Computed values

| compound | symmetry | case | method | remark | result | expt. |
|---|---|---|---|---|---|---|
| C15 ScAl2 | Fd-3m | - | PBE | - | density of states within about 0.2 eV of the Fermi level 0.608 states/eV per atom; shear modulus (Hill average) 69.10 GPa; Young's modulus (Hill average) 164.4 GPa; elastic constant C11 189.0 GPa; elastic constant C12 37.88 GPa; elastic constant C44 65.09 GPa | - |
| Ge3C | No. 115 | - | PBEsol | doubtful | density of states within about 0.2 eV of the Fermi level 0.103 states/eV per atom | - |
| bcc vanadium metal | - | - | PBEsol | - | density of states within about 0.2 eV of the Fermi level 1.706 states/eV per atom; mean Fermi velocity 4.094 10⁵ m/s; shear modulus (Hill average) 37.42 GPa; Young's modulus (Hill average) 105.6 GPa; elastic constant C44 23.25 GPa; transverse speed of sound in a polycrystal 2.393 km/s | shear modulus 46.7 GPa (A2), Young's modulus 130 GPa (bcc), C44 43.2 GPa (bcc, 298 K), transverse speed of sound 2.78 km/s (polycrystal, 293 K) |
| TaNbCo6 | No. 123 | ε = +4.5% along [001], all other strain components zero | PBE | - | density of states within about 0.2 eV of the Fermi level 1.050 states/eV per atom | - |
| L10 NiFe | - | -0.75% uniaxial strain parallel to [001] | revPBE | - | density of states within about 0.2 eV of the Fermi level 0.629 states/eV per atom; mean Fermi velocity 4.595 10⁵ m/s; spin polarisation near the Fermi level -46.32 %; largest spin moment on one atom 2.660 μB | unstrained Fe0.5Ni0.5 (alloy, Fm-3m): ordered moment 2.54 μB (single crystal, for Fe, 300 K, disordered, neutron scattering) |
| AlInMnNi | No. 123 | - | r2SCAN | - | density of states within about 0.2 eV of the Fermi level 0.451 states/eV per atom; spin polarisation near the Fermi level -6.48 %; largest spin moment on one atom 3.370 μB | - |
| Al2PSb | No. 123 | - | WC | - | density of states within about 0.2 eV of the Fermi level 0.480 states/eV per atom; mean Fermi velocity 6.114 10⁵ m/s | - |
| AgCuNiSn | No. 160 | pressurized to 5 GPa | r2SCAN | - | density of states within about 0.2 eV of the Fermi level 0.384 states/eV per atom | - |
| HfNb2Si3 | No. 65 | - | PW91 | - | density of states within about 0.2 eV of the Fermi level 0.495 states/eV per atom | - |
| La6MgInC2 | No. 123 | - | AM05 | - | density of states within about 0.2 eV of the Fermi level 1.101 states/eV per atom | - |
| gallium bismide | No. 194 | - | PBEsol | - | density of states within about 0.2 eV of the Fermi level 0.557 states/eV per atom | - |
| NbFe3 | No. 225 | in the unit cell of NbW3 | r2SCAN | - | density of states within about 0.2 eV of the Fermi level 1.024 states/eV per atom; mean Fermi velocity 3.146 10⁵ m/s; spin polarisation near the Fermi level -36.08 %; largest spin moment on one atom 3.084 μB | - |
| B2 ScRu | - | +1.5% uniaxial strain parallel to [110] | AM05+SOC | - | density of states within about 0.2 eV of the Fermi level 0.930 states/eV per atom; mean Fermi velocity 5.063 10⁵ m/s | - |
| hcp palladium | No. 194 | - | PBEsol | - | density of states within about 0.2 eV of the Fermi level 2.422 states/eV per atom | - |
| Ga4SeTe5 | No. 166 | in the unit cell of Sb4SeTe5 | rev-vdW-DF2 | - | density of states within about 0.2 eV of the Fermi level 0.585 states/eV per atom | - |
| HfZrMo4 | No. 216 | pressurized to 10 GPa | PBEsol | - | density of states within about 0.2 eV of the Fermi level 0.529 states/eV per atom | - |